Ge3Si5 (space group Amm2), biaxial ε∥ = -1%, (100) plane; DFT-PBE; average electron effective mass: 0.32 mₑ
GaB4N3As2 (space group Cm); rev-vdW-DF2 (remark: doubtful); average electron effective mass: 0.78 mₑ
B2NP (space group P3m1); GFN1-xTB (tight binding); average electron effective mass: 0.74 mₑ
InGaAl4N6 (space group P3m1); DFT-PBEsol; average electron effective mass: 0.29 mₑ
ZnPbCl6 (space group R-3); DFT-PBE; average electron effective mass: 0.57 mₑ
GaB4N5 (space group R3m), biaxial ε∥ = -1%, (10-10) plane; DFT-r2SCAN; average electron effective mass: 0.47 mₑ
TaNbO5 (space group P2/m), -0.5% biaxial strain in the (100) plane; DFT-PBEsol (remark: doubtful); average electron effective mass: 0.71 mₑ
AlB2N3 (space group C2/m); DFT (LDA); average electron effective mass: 0.61 mₑ
Cd3HgZnSe5 (space group Cm); DFT-PBE; average electron effective mass: 0.04 mₑ
Ga3AlAsP2Sb (space group Aem2); DFT (LDA); average electron effective mass: 0.15 mₑ
SrCaNCl (space group R3m); PBE+D3; average electron effective mass: 0.60 mₑ
SnGeO4 (space group Pmn21); DFT (LDA); average electron effective mass: 0.19 mₑ